Simulation summary

rutile TiO2 codoped with 1 Zn_Ti and 2 F_O per 16 f.u. (most stable configuration found, cell and ions fully relaxed, Cm symmetry, ideal rutile axes (a ≤ b)) was studied in GGA-PBEsol (remark: the same calculation in PBEsol on the r2SCAN+rVV10 structure missed its lab check), where its optical dielectric constant along the a axis equals 6.70, its relative permittivity at optical frequencies for E ∥ b equals 6.70 and its high-frequency dielectric constant along c equals 8.06.
A C atom (in C5H4; bonded to H and 2 C, and to Rh of the surface; one of 4 alike) of the adsorbed product of the step C5H5* → C5H4* + H* (earlier: Cp is adsorbed alone) on bare Rh(111) (coverage 1.01 per nm²) was studied in PBEsol ΔSCF on r2SCAN+rVV10 geometries (remark: not checked against measurements; the product may have lower forms), where its core-level C 1s binding-energy shift (relative to C bonded to H and 2 C in gaseous CpH, C-C 1.35 to 1.46 Å, after adding the adsorbate-free surface's work function) equals -1.25 eV.
Within HSE06 ΔSCF on r2SCAN geometries, an O atom (of a hydroxyl; neighbours In at 2.23 Å (which has 6 O), In at 2.26 Å (5 O), In at 2.28 Å (5 O); H at 0.984 Å; 0.98 Å from the defect) at interstitial H (charge +1; as a hydroxyl; nearest metals In at 2.4 Å, In at 2.6 Å, Zn at 2.8 Å, In at 2.8 Å and In at 2.8 Å) in amorphous In-Zn oxide (In:Zn = 5:1) (remark: a learned potential made the glass; without the cell's charged background, about 0.2 eV higher per unit of positive charge) is found to have an O 1s XPS binding energy shift vs. the mean over O atoms in the defect-free film of 1.97 eV.
Within HISS + one-dimensional multiphonon theory with HSE06 coupling, Ge on Al's site next to a vacancy of N in wurtzite AlN (P63mc) (net spin 1 μB at charge -1 and 0 μB at charge -2, in a metastable form at charge -2) (remark: one charge is never the lowest (negative U); a lower electronic state was found; other routes probably dominate; depends on where the coupling is taken; such values missed their lab check badly, and real capture can be far faster) is found to have an electron trapping cross-section at 300 K, direct multiphonon mechanism, trap charge -1 before capture of 1.1e-18 cm².
A surface Zn atom (bonded to 4 O, and to O of the adsorbate; 1.4 Å below the adsorbate-free surface's top heavy atom) beside reacted acetic acid (split into C2H3O2 (on Zn) and H (on O)) on hydroxylated wurtzite ZnO(10-10), with 3.0 terminal OH, 3.0 bridging OH and 3.0 H2O per nm² of surface (0.75 nm⁻² coverage) was studied in r2SCAN ΔSCF on r2SCAN+rVV10 geometries (remark: its calibration, in a metal, may not carry over; other products may be lower), where its E_B(Zn 2p3/2) (adsorbate-free surface E_vac = 0, calibrated to one experimental line) equals 1026.12 eV.
Within optB86b-vdW, a parallel bilayer of WSi2N4 sliding from AbBcBbA BcCaCcB to AbBcBbA CaAbAaC stacking (at +2% biaxial strain, sites lettered from the bottom, anions in capitals) (remark: not checked against measurements; this method probably binds layers somewhat too strongly) is found to have an interlayer binding energy per unit area of 27.31 meV Å⁻², a sliding energy barrier of 14.01 meV per unit cell and a sliding barrier per area ΔE/A of 1.839 meV Å⁻².
Within GGA-PBEsol, an isolated In adatom at the A-type step (square microfacet) of Os(0001) (remark: the same calculation in r2SCAN+rVV10 missed its lab check on metal adatoms) is found to have an adsorption energy at the base of the step, with respect to an isolated atom (negative means binding) of -4.541 eV.
the reaction SiH3N(CH3)2* → N(CH3)2* + SiH3* on Si-terminated C54-TiSi2(111) precovered with 3.9 (Cp) per nm² (supercell area of 1.82 nm²) was studied in rev-vdW-DF2 (remark: this method missed its lab check on clean surfaces' barriers; it may split as it lands; the layer has a lower arrangement that the search missed; the surface itself rearranges; the layer rearranges into a higher form than its reference, and a lower one may exist; getting through the layer probably has a higher barrier), where its activation energy from the adsorbed reactant equals 1.10 eV.
an O vacancy near the interface of amorphous HfO2 on amorphous SiO2 (model 2) (1.2 Å into the amorphous SiO2 from interface 1, total charge 0, reaction: Si-Si + HF → Si-F + H-Si) was studied in HSE06 hybrid DFT (remark: one path at one site in one model; an end point may not be fully relaxed; may include a change elsewhere in the stack; the reactants have a lower arrangement; not checked against measurements), where its initial-state energy relative to the isolated neutral site and gas-phase HF equals -0.20 eV.
Co(CO)3(NO) on the Al/Co-terminated (110) surface of CoAl at an initial CH3 coverage of 4.4 nm⁻² (supercell area of 0.91 nm²) was studied in r2SCAN+rVV10//rev-vdW-DF2 (remark: the same calculation in rev-vdW-DF2 missed its lab check on clean surfaces; the layer rearranges into a higher form than its reference, and a lower one may exist; an adsorbed state may be short-lived; the slab's lower magnetic state isn't used), where its adsorption energy difference from the bare surface (positive if weaker) equals 0.40 eV.
polar orthorhombic (Pca21) ZrO2 with In on 6.25% of the cation sites and compensating vacancies on 1.56% of the O sites (clamped to the polar phase's (001) plane at 0% biaxial strain, in its own lowest orientation, one quasi-random Zr30In2O63 cell) was studied in HSE06 on r2SCAN+rVV10 geometries (remark: not checked against measurements), where its computed electronic band gap (counting any defect levels) equals 4.96 eV.
Within RPBE//r2SCAN+rVV10, the reaction Y* + 3 F* + CO(g) → Y vacancy + YF3(CO)(g) at a top Y atom (originally bonded to 8 F) on YF3 surface with (010) orientation (1.66 nm² supercell) (remark: not checked against measurements) is found to have a net reaction energy per atom removed of 3.11 eV.
Within PBE0-D3(BJ)//ωB97X-D3(BJ), the reactant complex of the gas-phase ligand exchange RhCl3 + Si(CH3)3(N(CH3)2) → Rh(N(CH3)2)Cl2 + SiCl(CH3)3 (spin-zero state) (remark: not checked against measurements; a ground state's spin is unsure) is found to have a relative enthalpy at 298 K (vs. separated reactants) of -177.1 kJ/mol.
monoclinic (P21/c) Hf0.5Zr0.5O2 with La on 6.25% and Ce on 3.12% of cation sites and compensating vacancies on 1.56% of O sites (zero pressure, one Zr15Hf14La2CeO63 SQS) was studied in HSE06 on r2SCAN+rVV10 geometries (remark: not checked against measurements), where its total energy relative to the ferroelectric orthorhombic phase (Pca21) equals -29.9 meV per formula unit.
An O atom (bonded to 2 Ga and 1 Zn; 3.07 Å from the defect) at an O vacancy (charge 0; the missing O was bonded to 2 Ga and 1 Zn; nearest metals Ga at 1.2 Å, Ga at 1.7 Å, Zn at 2.7 Å, Ga at 3.1 Å and Zn at 3.3 Å) in non-crystalline Ga-Zn oxide of metal composition Ga:Zn = 1:1 was studied in r2SCAN meta-GGA (remark: such values missed their lab check; a learned potential made the glass), where its ¹⁷O QCC (C_Q) equals 4.78 MHz and its quadrupolar asymmetry parameter η_Q equals 0.44.
The etch step (*N)(*O)2SiF + HF(g) + NH3(g) → (*N)(*O)SiF2 + *OH + NH3(g) (HF breaking the Si-O back bond, with NH3 as the proton's relay) on amorphous Si2N2O surface with 1.7 NH2/nm², 3.4 OH/nm² and 3.4 NH/nm² (reacting Si with initial Si–F 1.59 Å, Si–O 1.62 and 1.62 Å and Si–N 1.70 Å, 1.62 Å bond cleaved, 1.18 nm² supercell) was studied in RPBE//r2SCAN+rVV10 (remark: r2SCAN+rVV10 missed its lab check on barriers; a higher saddle may lie on the way; a proton is already shared or passed in the adsorbed state; its edge-sharing tetrahedra may be unusually reactive; one patch of a glass that a learned potential made; one site of one small amorphous model; the saddle covers only a later part of the step; the surface is metastable, as it has a lower form), where its energy barrier from the adsorbed reactants to the transition state equals 0.99 eV and its max(E_later − E_earlier) over all pairs of states on the reaction pathway, desorption included equals 0.99 eV.